Computed values

Calculations on the palladium gold oxide PdAuO2 in P6_3/mmc, hexagonal with HSE (remark: doubtful: it includes the strain energy of another functional's geometry) yield an E_f of 0.37 eV atom⁻¹. With GGA-PBEsol, we obtain for the gold tin antimonide AuSn2Sb in R-3m, rhombohedral an E_f of -0.10 eV atom⁻¹. With SCAN, we obtain for RuBiSe in P21/c (remark: doubtful: it includes the strain energy of another functional's geometry) an E_f of -0.24 eV atom⁻¹. Calculations on HfPt3S3Se5 in Pm, monoclinic with LDA (remark: doubtful: it includes the strain energy of another functional's geometry) yield an E_f of -0.65 eV atom⁻¹. With GGA-PBEsol, we obtain for Y8Si5C in I-4 an E_f of -0.64 eV atom⁻¹. Calculations on CSiSn in P-3m1, trigonal with GGA-PBEsol yield an E_f of 0.58 eV atom⁻¹. With vdW-DF-cx, we obtain for BaMnSi in P4/nmm (remark: doubtful: it includes the strain energy of another functional's geometry) an E_f of -0.20 eV atom⁻¹. With RPA@r2SCAN, we obtain for TlIrTe2 in P-3m1 an E_f of -0.29 eV atom⁻¹. With LDA, we obtain for CsRbCa2As2 in P4mm an E_f of -1.01 eV atom⁻¹. With rVV10, we obtain for H2O6P2Zr in P-3m1, trigonal an E_f of -2.22 eV atom⁻¹. With r²SCAN, we obtain for the lanthanum tin lead oxide La4SnPb3O4 in I4mm, tetragonal an E_f of -2.35 eV atom⁻¹. With PET-OMat-S (machine-learned potential), we obtain for the silver magnesium indium sulfide AgMgInS3 in Cm, monoclinic an E_f of -0.76 eV atom⁻¹. Calculations on lutetium tantalate in P2/c, monoclinic with rev-vdW-DF2 yield an E_f of -3.44 eV atom⁻¹. With r²SCAN, we obtain for As4B2Ga3Sb in R3m, rhombohedral an E_f of -0.10 eV atom⁻¹. With SG4, we obtain for the potassium gallium hydride KGaH2 in Cmcm, orthorhombic an E_f of -0.18 eV atom⁻¹. With vdW-DF3-opt2, we obtain for MoRu5Al4 intermetallic in P4/mmm, tetragonal (remark: doubtful: it includes the strain energy of another functional's geometry) an E_f of -0.52 eV atom⁻¹. Calculations on the calcium zinc tungsten oxide CaZn2WO6 in R3, rhombohedral with HSE yield an E_f of -2.11 eV atom⁻¹. With PET-MAD-S 1.6 (machine-learned potential), we obtain for the hafnium tantalum nitride Hf2TaN3 in Immm, orthorhombic an E_f of -1.62 eV atom⁻¹. With LDA, we obtain for ordered Mg0.8Zn0.2O in I4/m, tetragonal (remark: doubtful: it includes the strain energy of another functional's geometry) an E_f of -2.83 eV atom⁻¹. Calculations on the zirconium aluminum carbide Zr6AlC in R-3, rhombohedral with mBEEF yield an E_f of -0.32 eV atom⁻¹. Calculations on the scandium hafnium nitride ScHfN2 in R-3m, rhombohedral with r²SCAN yield an E_f of -2.12 eV atom⁻¹. Calculations on Zn4SnGeO8 in C2/m with N12 yield an E_f of -1.50 eV atom⁻¹. Calculations on GaKPo2 in I4/mcm, tetragonal with vdW-DF (remark: doubtful: it includes the strain energy of another functional's geometry) yield an E_f of -0.61 eV atom⁻¹. Calculations on Cd3PbSTe3 in P3m1, trigonal with HSE yield an E_f of -0.51 eV atom⁻¹. Calculations on Lu2ScBiO6 in R3 with r2SCAN+rVV10 yield an E_f of -3.21 eV atom⁻¹. Calculations on AsSSc2 in P6_3/mmc, hexagonal with GGA-PBEsol yield an E_f of -1.71 eV atom⁻¹. Calculations on magnesium selenate in I-4, tetragonal with HSE yield an E_f of -1.47 eV atom⁻¹. When MgSeO4 (phase not stated) is measured, the formation enthalpy is -968.51 kJ/mol, or -1.673 eV/atom (298 K). Calculations on HfSTe in P63mc with RPA@r2SCAN (remark: doubtful: it includes the strain energy of another functional's geometry) yield an E_f of -1.34 eV atom⁻¹. With r²SCAN, we obtain for GeO9Si3Sn in C2, monoclinic an E_f of -2.46 eV atom⁻¹. With rev-vdW-DF2, we obtain for the barium calcium iodide BaCa2I6 in R-3m, rhombohedral (remark: doubtful: it includes the strain energy of another functional's geometry) an E_f of -1.98 eV atom⁻¹. Calculations on the cesium lithium mercury selenide CsLiHgSe2 in I-4m2, tetragonal with r²SCAN yield an E_f of -1.06 eV atom⁻¹. Calculations on the yttrium zirconium nitride Y2ZrN2 in R-3m, rhombohedral with r2SCAN+D3(BJ) yield an E_f of -1.57 eV atom⁻¹.